Computed values

monoclinic La$_{2}$TaNbSe$_{8}$ in C2, no. 5 | BEEF-vdW | heat of formation -1.2 eV per atom